Calculated properties

Cd2TeSSe4 [C2/m], 2 + 2 superlattice / DFT-PBEsol (remark: doubtful: the k-mesh, or the interpolation on it, may be too coarse) / density of states N(E) averaged over approximately E_F ± 0.4 eV: 0.172 states/eV per atom